At the GGA-PBEsol level, CaZn2P2 (space group P-3m1) (biaxial ε∥ = +2%, (0001) plane) shows a directionally averaged hole effective mass (harmonic mean) of 0.247 m0, a strain energy Es of 7.620 meV atom⁻¹ and a ⟨σ∥⟩ (tension positive) of 3.312 GPa.

At the GLLB-SC level, Mo2SeS3 (space group P3m1) shows a directionally averaged hole effective mass (harmonic mean) of 0.865 m0.

At the GLLB-SC level, alpha-quartz SiO2 (space group P3221) (remark: doubtful) shows a directionally averaged hole effective mass (harmonic mean) of 3.986 m0.

At the r²SCAN level, Y6ScAlN8 (space group C2/m) shows a directionally averaged hole effective mass (harmonic mean) of 0.402 m0.

According to LDA, Ba2ZrSnO6 (space group P4/mmm) (remark: doubtful) has a directionally averaged hole effective mass (harmonic mean) of 1.086 m0.

According to LDA, aluminum niobate (space group P-4m2) (remark: doubtful) has a directionally averaged hole effective mass (harmonic mean) of 0.998 m0.

According to GGA-PBEsol, GeSi5N8 (space group Pm) (biaxial ε∥ = +3%, (001) plane) has a directionally averaged hole effective mass (harmonic mean) of 1.037 m0, a strain energy Es of 25.16 meV atom⁻¹ and a ⟨σ∥⟩ (tension positive) of 12.18 GPa.

At the rSCAN level, cubic strontium hafnate (at p = 3 GPa) (remark: doubtful) shows a directionally averaged hole effective mass (harmonic mean) of 1.232 m0.

According to PW91, lithium gallate (space group P4/mmm) (+1.6% strain along [001], no Poisson relaxation) has a directionally averaged hole effective mass (harmonic mean) of 1.170 m0.

At the rev-vdW-DF2 level, Mo4S3Se3Te2 (space group P3m1) (remark: doubtful: the gap is so narrow that the bands may be inverted) shows a directionally averaged hole effective mass (harmonic mean) of 0.849 m0.

At the r²SCAN+D3(BJ) level, InSbSe3 (space group R3m) (+1.5% biaxial strain in the (0001) plane) shows a directionally averaged hole effective mass (harmonic mean) of 0.519 m0, a strain energy Es of 3.737 meV atom⁻¹ and a ⟨σ∥⟩ (tension positive) of 1.496 GPa.

According to LDA, spinel ZnSc2O4 has a directionally averaged hole effective mass (harmonic mean) of 0.919 m0, a GH of 79.81 GPa, a Young's modulus (Voigt–Reuss–Hill average) of 208.1 GPa, an elastic constant C11 of 260.1 GPa and an elastic constant C12 of 134.6 GPa.